amorphous InGaZnO4 (cooled at 3 K/ps), Ga atom (bonded to 5 O at 1.89 to 2.14 Å), defect-free, quenched sample 1 / r2SCAN with semicore states (remark: such values missed their lab check; a learned potential made the glass) / quadrupole coupling C_Q of ⁷¹Ga 10.9 MHz